DFT results

Compound & Symmetry & Case & measured & Functional & Remark & Result \\
\hline
tetragonal Ni4Cu3Zn & #139 & (100) face, film 7.9 angstroms in thickness & - & PBEsol & - & surface energy 2.03 J/m² \\
rhombohedral Cd6HgS4Se3 & #160 & - & - & r2SCAN & - & calculated widest gap near the Fermi level 0.807 eV; calculated gap between filled and empty levels 0.807 eV \\
rhombohedral Zr2VNi3 & #166 & Zr_V^× defect, 24-atom supercell, referenced to the pure elements & - & PET-OMat-S (machine-learned potential) & - & defect formation energy 0.41 eV \\
trigonal Sn2PtSe6 & #162 & 2D sheet, 4-layer-thick film & - & optB88-vdW & - & cleavage energy 0.35 J/m² \\
orthorhombic Ca2SnO4 & #55 & Rh_Sn defect, 1 out of 4 & undoped Ca2SnO4 (Pbam): band gap = 5.05 eV & HISS & - & calculated widest gap near the Fermi level 3.090 eV; calculated gap between filled and empty levels 3.090 eV; net spin moment of the cell 1 μB; largest spin moment on one atom 0.703 μB \\
rhombohedral Bi & - & Sr_Bi defect, 1 out of 32 & - & PBEsol & - & density of states within about 0.4 eV of the Fermi level 0.367 states/eV per atom \\
MgPt3 & Pm-3m & - & - & LDA & - & bulk modulus 229 GPa \\
Sn3Sb2As & I4/mmm & (001) surface, 17.9 Å film & - & r2SCAN & doubtful & density of states within about 0.2 eV of the Fermi level 0.467 states/eV per atom \\
tetragonal HfGeO4 & #125 & - & - & PBEsol & - & birefringence (extraordinary less ordinary index) 0.023 \\
chalcopyrite MgSiAs2 & #122 & Se_Si defect, 1 out of 8 & - & r2SCAN+rVV10 & doubtful: it includes the strain energy of another functional's geometry & substitution energy 2.25 eV \\
Pd4Au5 & - & (001)-oriented film, t_film ≈ 12 Å, surface ∥ parent {100}_cubic, outermost Au → Cu & - & r2SCAN & - & work function 4.85 eV \\
rock-salt NpSe & - & (110) face, film 10.1 angstroms in thickness & - & MACE-MPA-0 (machine-learned potential) & - & surface energy 1.08 J/m² \\